First-principles data

According to r²SCAN+rVV10, PtMo(001) surface (Pmma) (slab thickness = 4.9 Å) has a near-Fermi-level density of states (DOS, window half-width ≈ 0.2 eV) of 0.801 states/eV per atom.

At the r²SCAN level, Nb2VTaSe10 (Pm) (remark: doubtful: it includes the strain energy of another functional's geometry) shows an E_f of -0.50 eV/atom.

According to Stillinger-Weber (force field), Cd2ZnHgSe4 (Pc) has an atomic volume of 26.5 Å³ per atom.

According to GGA-PBEsol, Al4AsPSb2 (Pm) has a density of 3.749 g/cm^3, a mean nearest-neighbour distance of 2.474 angstrom, an average distance d_avg from As to the 4 nearest atoms of 2.506 angstrom and an average distance d_avg from P to the 4 nearest atoms of 2.448 angstrom.